First-principles data

- MoW₂NbS₈ in Pmm2, +3% (010) biaxial strain, out-of-plane dimension fixed: GFN1-xTB (tight binding) electronic DOS in a window of about ±0.4 eV centered on the Fermi energy 0.345 states/eV per atom, E_strained − E_unstrained 18.82 meV/atom, average in-plane normal stress (+ tensile, − compressive) 5.419 GPa
- TaNb6P7 in R-3m: r²SCAN+SOC electronic DOS in a window of about ±0.4 eV centered on the Fermi energy 0.676 states/eV per atom
- iridium dioxide (IrO₂) in Pa3̄, +2% (111) biaxial strain, out-of-plane dimension fixed: PBE (remark: doubtful) electronic DOS in a window of about ±0.4 eV centered on the Fermi energy 0.634 states/eV per atom
- B₅AlSb₆ in P3m1: r2SCAN electronic DOS in a window of about ±0.4 eV centered on the Fermi energy 0.075 states/eV per atom
- Hf2ZrVO8 in Cmmm: WC electronic DOS in a window of about ±0.4 eV centered on the Fermi energy 0.292 states/eV per atom, degree of spin polarisation around EF 97.72 %, maximum spin magnetic moment on a single atom 0.961 μB
- Ga3B3N4P2 in P3m1, at 6 GPa: LDA electronic DOS in a window of about ±0.4 eV centered on the Fermi energy 0.269 states/eV per atom
- NiCoSi₄ in R3̄m: LDA electronic DOS in a window of about ±0.4 eV centered on the Fermi energy 0.210 states/eV per atom
- Co4Fe2InGe in P4/nmm: PBE (remark: doubtful: the average over energy may be far from the value at the Fermi level itself, and can even change the other way) electronic DOS in a window of about ±0.4 eV centered on the Fermi energy 0.587 states/eV per atom, degree of spin polarisation around EF -31.08 %
- PdNiSi2 in Pmm2: PBE electronic DOS in a window of about ±0.4 eV centered on the Fermi energy 0.280 states/eV per atom
- Mo₂HfN₃ in P6̄m2: LDA electronic DOS in a window of about ±0.4 eV centered on the Fermi energy 0.411 states/eV per atom
- WTeSO₉ in P3m1: PBEsol (remark: doubtful) electronic DOS in a window of about ±0.4 eV centered on the Fermi energy 0.157 states/eV per atom
- Hf₂WSiO₈ in P3m1: PBEsol electronic DOS in a window of about ±0.4 eV centered on the Fermi energy 0.376 states/eV per atom